Crystal, Space group, System, Method, Computed energy gap [eV], measured
monoclinic SnPtS₄, P2/m, "2D slab, thickness of 2 layers", HSE06, 2.11, -
cubic cadmium sulfide, F-43m, -, LDA, 0.83, "band gap 2.42 eV (sphalerite, 298 K)"
trigonal Sc₂BAlN₄, P3m1, -, B3LYP, 4.28, -
α-quartz SiO2, P3221, "(0001) surface, 11.0 Å film", HSE06@PBE, 5.54, "bulk SiO2 (quartz, P3121): band gap 9.0 eV (approximate)"